Calculated properties

According to r2SCAN meta-GGA, a neutral missing indium atom (VIn) (site 3 of 5) in monoclinic GaIn₅P₆ (space group Cm, no. 8) (36 atoms per supercell) has a mean outward NN displacement Δr around the defect of -0.187 Å and a maximum host-atom displacement Δr_max of 0.299 Å.
According to r2SCAN meta-GGA, a neutral Ni-on-Au antisite (12-fold site) in Ni3Au4 (space group I4/mmm) (35-atom cell) has a mean outward NN displacement Δr around the defect of -0.080 Å and a maximum host-atom displacement Δr_max of 0.168 Å.
At the r2SCAN meta-GGA level, a neutral indium-on-aluminum antisite (InAl) (next to 1 As and 3 P) in monoclinic AlAsInP (space group Cm, no. 8) (36 atoms per supercell) shows a mean outward NN displacement Δr around the defect of 0.147 Å and a maximum host-atom displacement Δr_max of 0.148 Å.
At the r2SCAN meta-GGA level, a neutral magnesium-on-platinum antisite (MgPt) (next to 2 Mg and 10 Pt) in orthorhombic MgPt₃ (space group Cmmm, no. 65) (32 atoms per supercell) shows a mean outward NN displacement Δr around the defect of -0.003 Å and a maximum host-atom displacement Δr_max of 0.085 Å.
At the r²SCAN+D3(BJ) level, a neutral missing selenium atom (VSe) (next to 2 As) in monoclinic AlAsSe₃ (space group C2/m, no. 12) (30 atoms per supercell) shows a mean outward NN displacement Δr around the defect of 0.029 Å and a maximum host-atom displacement Δr_max of 0.090 Å.
At the r2SCAN meta-GGA level, a neutral missing sodium atom (VNa) in trigonal F₆Na₂Th (space group P3̄1m, no. 162) (27 atoms per supercell) shows a mean outward NN displacement Δr around the defect of 0.108 Å and a maximum host-atom displacement Δr_max of 0.154 Å.
According to r2SCAN meta-GGA, a neutral Sr vacancy in Ba3SrPt3 (space group R-3) (28-atom cell) has a mean outward NN displacement Δr around the defect of 0.392 Å and a maximum host-atom displacement Δr_max of 0.512 Å.
According to r2SCAN meta-GGA, a neutral Ge-on-Au antisite (4-fold site) in Ba2Au6Ge3 (space group P31m) (33-atom cell) has a mean outward NN displacement Δr around the defect of -0.093 Å and a maximum host-atom displacement Δr_max of 0.226 Å.
At the r2SCAN meta-GGA level, a neutral Na vacancy (site 3 of 3) in Na3LuCl6 (space group R3) (30-atom cell) shows a mean outward NN displacement Δr around the defect of 0.085 Å and a maximum host-atom displacement Δr_max of 0.111 Å.
At the r2SCAN meta-GGA level, a neutral missing gold atom (VAu) (next to 3 P) in hexagonal AsAu₂PSr₂ (space group P6̄m2, no. 187) (24 atoms per supercell) shows a mean outward NN displacement Δr around the defect of 0.019 Å and a maximum host-atom displacement Δr_max of 0.091 Å.
At the r2SCAN meta-GGA level, a neutral tin-on-selenium antisite (SnSe) (next to 3 Ge and 3 Sn) in monoclinic Ge₄Se₂Sn₃Te₅ (space group Cm, no. 8) (42 atoms per supercell) shows a mean outward NN displacement Δr around the defect of -0.027 Å and a maximum host-atom displacement Δr_max of 0.174 Å.
According to r2SCAN meta-GGA, a neutral Si vacancy in TiIrSi (space group Pnma) (24-atom cell) has a mean outward NN displacement Δr around the defect of -0.118 Å and a maximum host-atom displacement Δr_max of 0.327 Å.
According to r2SCAN meta-GGA, a neutral missing titanium atom (VTi) (site 2 of 2) in monoclinic HfO₆Ti₂ (space group Cm, no. 8) (36 atoms per supercell) has a mean outward NN displacement Δr around the defect of 0.207 Å and a maximum host-atom displacement Δr_max of 0.409 Å.
At the HSE06+D3 level, a neutral missing hydrogen atom (VH) (site 1 of 2) in monoclinic H₃I₃N₂ (space group P2₁/m, no. 11) (32 atoms per supercell) shows a mean outward NN displacement Δr around the defect of 0.094 Å and a maximum host-atom displacement Δr_max of 0.677 Å.
According to r2SCAN meta-GGA, a neutral missing cadmium atom (VCd) in rhombohedral Al₂CdO₆Sn (space group R3, no. 146) (40 atoms per supercell) has a mean outward NN displacement Δr around the defect of 0.067 Å and a maximum host-atom displacement Δr_max of 0.154 Å.
According to r2SCAN meta-GGA, a neutral gallium-on-scandium antisite (GaSc) in hexagonal GaRuSc (space group P6̄2m, no. 189) (27 atoms per supercell) has a mean outward NN displacement Δr around the defect of -0.033 Å and a maximum host-atom displacement Δr_max of 0.086 Å.
At the r²SCAN+D3(BJ) level, a neutral missing tungsten atom (VW) in orthorhombic SSeW (space group Pnma, no. 62) (24 atoms per supercell) shows a mean outward NN displacement Δr around the defect of 0.018 Å and a maximum host-atom displacement Δr_max of 0.501 Å.
According to r2SCAN meta-GGA, a neutral missing silicon atom (VSi) in cubic BaCuSi (space group P2₁3, no. 198) (24 atoms per supercell) has a mean outward NN displacement Δr around the defect of 0.379 Å and a maximum host-atom displacement Δr_max of 0.380 Å.
According to r2SCAN meta-GGA, a neutral In vacancy (site 2 of 3) in Ca2RhIn8 (space group P4/mmm) (33-atom cell) has a mean outward NN displacement Δr around the defect of -0.035 Å and a maximum host-atom displacement Δr_max of 0.093 Å.
According to r2SCAN meta-GGA, a neutral Te-on-In antisite (site 1 of 2) in NiIn2Te4 (space group I-4) (35-atom cell) has a mean outward NN displacement Δr around the defect of 0.148 Å and a maximum host-atom displacement Δr_max of 0.204 Å.
At the r2SCAN meta-GGA level, a neutral indium-on-scandium antisite (InSc) in tetragonal ordered Sc₀.₅In₀.₅N (space group P4̄m2, no. 115) (32 atoms per supercell) shows a mean outward NN displacement Δr around the defect of 0.060 Å and a maximum host-atom displacement Δr_max of 0.062 Å.
According to GGA-PBEsol, a neutral missing silicon atom (VSi) (4-fold site) in tetragonal EuRhSi₃ (space group I4mm, no. 107) (25 atoms per supercell) has a mean outward NN displacement Δr around the defect of -0.030 Å and a maximum host-atom displacement Δr_max of 0.069 Å.
At the r2SCAN meta-GGA level, a neutral Ge vacancy in YTiGe (space group I4/mmm) (30-atom cell) shows a mean outward NN displacement Δr around the defect of 0.017 Å and a maximum host-atom displacement Δr_max of 0.043 Å.
According to r²SCAN+rVV10, a neutral missing sulfur atom (VS) in orthorhombic MoS₂Te₆W₃ (space group Pmm2, no. 25) (24 atoms per supercell) has a mean outward NN displacement Δr around the defect of -0.023 Å and a maximum host-atom displacement Δr_max of 0.090 Å.